Simulation summary

With DFT-r2SCAN, we obtain for Ir3Sn4 in Pnma a volumetric mass density of 12.68 g/cm³, an E_hull (compound itself excluded from the hull) of 112 meV per atom, a cohesive energy E_c of 5.08 eV per atom and a D(E_F) of 0.14 per eV per atom.
Calculations on InAsSe in Pm, #6 with DFT-HSE06 yield a calculated band gap E_g of 1.5 eV.
Calculations on the H interstitial (H_{i}) in SiNCl in Pca21, #29 with the study of a defect in HSE06 (with r2SCAN+rVV10's lattice and size correction) yield a defect acceptor ionization energy E_A − E_V calculated with HSE06 of 3.78 eV, a deepest defect level from the nearest band edge (HSE06) of 3.20 eV, an interstitial H donor level below the CBM (HSE06) of 3.20 eV and a formation energy of interstitial H⁺ at the valence band maximum (HSE06, relative to H2 gas) of -1.24 eV.
Calculations on Na2HgSiTe4 in I-42m, #121 with r2SCAN+rVV10 yield a calculated band gap E_g of 0.5 eV.
With DFT-r2SCAN, we obtain for the (11-21) surface of CeNiAl in P-62m (no spin) a surface energy of 1.4 J m-2.
With DFT-r2SCAN, we obtain for SrCoN in P42/mmc, #131 a volume per atom of 17 Å3/atom.
Calculations on Ca3Os4Ge4 in I-43m, #217 with DFT-r2SCAN yield a net magnetization of 0.0 Bohr magnetons per atom.
Calculations on Cu27Se20 in R3m, #160 with r2SCAN+rVV10 yield a volume per atom of 18 Å3/atom.
Calculations on CaRu2P2 in I4/mmm, #139 with DFT-r2SCAN yield a net magnetization of 0.0 Bohr magnetons per atom.
Calculations on HfCuGe in Pnma, #62 with DFT-r2SCAN yield a spin polarization of the current (negative for minority spin) of 0.00 %, a min. plasma freq. over all directions of 2.91 eV, a maximum plasma frequency over all directions of 3.87 eV, a ρ × λ of 19.3 10⁻¹⁶ Ω m², a ρ × λ (best axis) of 14.2 10⁻¹⁶ Ω m² and a resistivity × electron MFP, worst axis of 25.0 10⁻¹⁶ Ω m².
With DFT-r2SCAN, we obtain for Er2(SeO3)3 in P-1, #2 a volumetric mass density of 6.01 g/cm³ and an E_hull (compound itself excluded from the hull) of 10 meV per atom.
With RPBE, we obtain for the (111) surface of GdSn3 in Pm-3m a ΔE_H (RPBE) of 0.50 eV, a ΔE_N (RPBE) of 0.74 eV and a DFT-RPBE ΔΔE_ads(H − N) of -0.245 eV.
Calculations on TiW3 in Fm-3m, #225 with DFT-r2SCAN yield a degree of elongation of the equilibrium particle shape of 1, a flatness of the minimum-surface-energy crystal shape of 1, an area-weighted mean surface energy from the Wulff construction of 3.17 J m-2, a formation energy at a particle size of 5 nm of 0.345 eV per atom and a Wulff shape sphericity Ψ of 0.96.
Calculations on In7GaSe20 in Cm, #8 with r2SCAN+rVV10 yield a volumetric mass density of 5.32 g/cm³, an E_hull (compound itself excluded from the hull) of 50 meV per atom and a cohesive energy E_c of 3.14 eV per atom.
Calculations on Ag2In2SeS3 in C2, #5 (elements: S and Se) with r2SCAN+rVV10 yield a lowest S–Se antisite pair formation energy of 0.00 eV.
With DFT-r2SCAN, we obtain for the (10-11) surface of LaIr2P in P6222 an energy of adsorption of H2O (r²SCAN meta-GGA) of -1.02 eV, an energy of adsorption of NH3 (r²SCAN meta-GGA) of -1.08 eV and a r2SCAN adsorption energy difference (H2O minus NH3) of 0.057 eV.
Calculations on the O interstitial (O_{i}) in MgCdZn2Se4 in I-42m, #121 with r2SCAN+rVV10 yield an O–host binding energy for a single guest atom of 0.45 eV, an effective volume of one added oxygen atom of 7.9 Å³ and a change in the cell's net magnetic moment due to a single oxygen interstitial of 0.00 Bohr magnetons.
Calculations on TiNb2C in Cmmm, #65 with r2SCAN+rVV10 yield a net magnetization of 0.0 Bohr magnetons per atom.
With r2SCAN+U, we obtain for Mn16O3TeF24 in I222 a volumetric mass density of 4.35 g/cm³ and an E_hull (compound itself excluded from the hull) of 47 meV per atom.
Calculations on MgZnTeS in P3m1, #156 with r2SCAN+rVV10 yield an E_f of -1.0 eV per atom.
With DFT-PBEsol, we obtain for a single chromium impurity atom in HfTi5C5 in C2/m, #12 a solution energy of Cr on the Ti site of 1.08 eV, a ΔH_sol(Cr on Ti site) at saturation of 1.08 eV and a volume change per Cr atom substituting for Ti of -4.0 Å³.
Calculations on LaAl3Ge3 in R-3, #148 with r2SCAN+rVV10 yield a calculated band gap E_g of 0.0 eV.
Calculations on the (001) face of ThRuSiN in P4/nmm, #129 with DFT-r2SCAN yield a surface energy of 1.1 J m-2.
With DFT-HSE06, we obtain for Au2SnF8 in C2/m a calculated smallest direct gap of 2.82 eV and a calculated electronic band gap E_g with SOC included of 2.70 eV.